Simulation summary

Sr2LaInTe4 (space group P2/m, no. 10) was studied in r2SCAN+rVV10, where its energy above the ground-state hull equals 94 meV per atom, its cohesive energy E_c equals 4.19 eV atom⁻¹, its mass density equals 5.34 g/cm^3 and its formation energy with SOC equals -1.582 eV atom⁻¹.

Within r²SCAN, CsBiGeO4 (space group P21/m, no. 11) is found to have an energy above the ground-state hull of 24 meV per atom, a cohesive energy E_c of 4.28 eV atom⁻¹, a mass density of 5.63 g/cm^3 and a formation energy with SOC of -1.616 eV atom⁻¹.

Sc4CBr5 (space group C2/m, no. 12) was studied in r2SCAN+rVV10, where its shortest Sc–C bond length equals 2.20 Å and its shortest Sc–Br bond length equals 2.68 Å.

K4CdF6 (space group R-3c, no. 167) was studied in r²SCAN, where its average electron effective mass equals 0.59 m_0.

LiBiCu2F8 (space group I422, no. 97) was studied in r2SCAN+U, where its largest magnetic moment from the spin density integrated over an atomic sphere equals 0.79 μB and its energy of the most stable non-altermagnetic spin configuration with respect to the most stable altermagnetic one equals -1.1 meV per magnetic atom.

Within HSE06, elpasolite Rb2KHoF6 (space group Fm-3m, no. 225) (remark: 4f levels left out) is found to have a calculated lowest direct bandgap of 8.25 eV.

TiPdCu2 (space group Pmmn, no. 59) was studied in r²SCAN, where its average Bader volume per Ti atom equals 9.6 Å³, its average Bader volume per Pd atom equals 17.7 Å³ and its average Bader volume per Cu atom equals 13.1 Å³.

HfI3 (hafnium triiodide) (space group P63/mcm, no. 193) was studied in r2SCAN+rVV10, where its product of resistivity and electron mean free path along the least favourable axis equals 132 ×10⁻¹⁶ Ω m².

Within r²SCAN, ScZrCoRu (space group P4mm, no. 99) is found to have a shortest Zr–Co bond length of 2.76 Å, a shortest Zr–Ru bond length of 2.77 Å and a shortest Sc–Co bond length of 2.79 Å.

La6NiAu2N (space group P21/c, no. 14) was studied in r²SCAN, where its shortest La–N bond length equals 2.58 Å, its shortest La–Ni bond length equals 2.81 Å and its shortest La–Au bond length equals 3.10 Å.

Within r2SCAN+rVV10, Te2I (space group Pnma) is found to have a calculated lowest direct bandgap of 0.50 eV and a calculated energy gap including spin-orbit interaction of 0.35 eV. Experimentally, Te2I (phase not stated) has a band gap of 0.69 eV (single crystal, thermal gap from conductivity, electrical conductivity vs temperature).

Cs2CuBr4 (cesium tetrabromocuprate(II)) (space group P4/mmm, no. 123) was studied in r2SCAN+rVV10, where its shortest Cu–Br bond length equals 2.43 Å and its shortest Cs–Br bond length equals 3.65 Å.

Within r2SCAN+U, SrBe2MnF8 (space group C2/m, no. 12) is found to have a shortest Be–F bond length of 1.52 Å, a shortest Mn–F bond length of 2.04 Å and a shortest Sr–F bond length of 2.48 Å.

Within r²SCAN, Hf10NiSnSb4 (space group I422, no. 97) is found to have an imaginary part of the dielectric constant due to interband transitions at 0.5 eV of 69, an imaginary part of the dielectric constant due to interband transitions at 0.75 eV of 50, an imaginary part of the dielectric constant due to interband transitions at 1 eV of 38, an imaginary part of the dielectric constant due to interband transitions at 1.25 eV of 30, an imaginary part of the dielectric constant due to interband transitions at 1.5 eV of 24 and an imaginary part of the dielectric constant due to interband transitions at 2 eV of 16.

Within r2SCAN+U, CoFeSb4O12 (space group Cmmm, no. 65) is found to have a Curie–Weiss temperature of -13 K.

Sn3Se2S (space group P-3m1) was studied in r2SCAN+rVV10, where its shear modulus of elasticity equals 33.0 GPa, its Young modulus equals 83.0 GPa, its transverse contraction ratio equals 0.26, its mass density equals 5.84 g/cm^3, its bulk modulus B equals 57.2 GPa and its universal elastic anisotropy index equals 2.1.

CoNi2B (space group Cmcm, no. 63) was studied in r²SCAN, where its imaginary part of the dielectric constant due to interband transitions at 0.5 eV equals 60, its imaginary part of the dielectric constant due to interband transitions at 0.75 eV equals 48, its imaginary part of the dielectric constant due to interband transitions at 1 eV equals 44, its imaginary part of the dielectric constant due to interband transitions at 1.25 eV equals 37, its imaginary part of the dielectric constant due to interband transitions at 1.5 eV equals 27 and its imaginary part of the dielectric constant due to interband transitions at 2 eV equals 18.

Pd3TlH (space group Pm-3m, no. 221) was studied in r²SCAN, where its R(450 nm) equals 61 %, its R(550 nm) equals 69 %, its R(633 nm) equals 73 % and its R(650 nm) equals 73 %.

Within r²SCAN, Ru-99 Mossbauer data on Ca3RuC4 (space group C2/m, no. 12) is found to have a ruthenium isomer shift referenced to metallic ruthenium of -0.11 mm/s, an e²qQ for Ru of -2.00 mm/s, a principal EFG component V_zz at the Ru site of -25.9 ×10²¹ V/m² and a quadrupole asymmetry parameter for ruthenium of 0.38.

Ca8Ag2Al (space group C2/m, no. 12) was studied in r²SCAN, where its ε′(633 nm) equals -9.2 and its ε_2 at 633 nm equals 9.2.

Within r2SCAN+rVV10, KHfSe2F (space group P21/m, no. 11) is found to have a calculated smallest same-k valence-to-conduction gap with SOC of 1.57 eV.

Mn3VSb2(PO4)6 (space group R3, no. 146) was studied in r2SCAN+U, where its effective density of states for holes at room temperature equals 5.2e+20 cm⁻³, its valence-band separation E_v1 − E_v2 within the VBM spin channel equals 0.00 eV and its absolute energy difference between the majority- and minority-spin VBMs equals 0.04 eV.

CuIn2SeS3 (space group P1, no. 1) was studied in r²SCAN, where its product of resistivity and electron mean free path along the least favourable axis equals 57.4 ×10⁻¹⁶ Ω m² and its spin polarization of the current equals -69 %.

Within r²SCAN, La2PtCu3Al4 (space group P-4m2) is found to have a plasma frequency ω_p of 4.25 eV, a square root of the mean-square Fermi velocity of 4.40 ×10⁵ m/s, a resistivity–mean free path product (ρλ) of 12.8 ×10⁻¹⁶ Ω m², a minimum plasma energy ħω_p of 3.22 eV, a plasma frequency along the direction where it is highest of 4.69 eV and a ρ × λ (best axis) of 10.7 ×10⁻¹⁶ Ω m².

NASICON-type lithium zirconium phosphate (space group R-3c, no. 167) was studied in r²SCAN, where its Pugh's ductility index (B/G) equals 1.82, its longitudinal acoustic velocity equals 6.66 km s⁻¹, its shear-wave speed c_s equals 3.75 km s⁻¹, its Debye velocity equals 4.17 km s⁻¹, its Θ_D equals 518 K and its lower limit of lattice thermal conductivity equals 1.4 W m-1 K-1.

C8H9NO (space group P-1, no. 2) was studied in r2SCAN+rVV10, where its average Bader volume per C atom equals 10.0 Å³, its average Bader volume per H atom equals 6.0 Å³, its average Bader volume per O atom equals 17.6 Å³ and its average Bader volume per N atom equals 13.5 Å³.

Within r²SCAN, CaIrGe (space group P21/c, no. 14) is found to have an average QTAIM charge of Ca of 1.40 e, an average QTAIM charge of Ir of -1.24 e and an average QTAIM charge of Ge of -0.17 e.

BeZnSi2P4 (space group I-4) was studied in r²SCAN, where its number of electrons in occupied 3d states per Zn atom equals 10, its occupied Zn 3d band center relative to the valence band maximum equals -6.71 eV, its number of electrons in occupied 3p states per Si atom equals 2.4, its number of electrons in occupied 3p states per P atom equals 3.9 and its occupied P 3p band center relative to the valence band maximum equals -3.17 eV.

Cs3BaMg2Br9 (space group P-3m1) was studied in r2SCAN+rVV10, where its calculated band gap E_g equals 4.44 eV.

C15H10ClFO (space group P-1, no. 2) was studied in r2SCAN+rVV10, where its formation energy from the elements equals -0.13 eV atom⁻¹.

Within r²SCAN, PdCuSn2 (space group P-3m1, no. 164) is found to have a shortest Pd–Cu bond length of 2.66 Å and a shortest Cu–Sn bond length of 2.69 Å.

Pt5Sb2 (space group C2/c, no. 15) was studied in r²SCAN, where its orbital-resolved DOS at E_F for Pt 5d (eV⁻¹ per Pt atom) equals 0.37, its orbital-resolved DOS at E_F for Sb 5s (eV⁻¹ per Sb atom) equals 0.067 and its orbital-resolved DOS at E_F for Sb 5p (eV⁻¹ per Sb atom) equals 0.38.